## (110)-oriented Si surface capped with H atoms, reaction GeH3SiH3(g) + H* → SiH3* + GeH4(g) (exchange with a surface group; the molecule's Si atom gives one of its own H atoms to the leaving group, and takes the surface's) at a surface Si atom, calculated in a cell of 1.25 square nanometers
r²SCAN+rVV10 results
length of the new Si-Si bond in the product: 2.36 Å
post-reaction bond distance R(Si-H) of the newly formed bond: 1.48 angstrom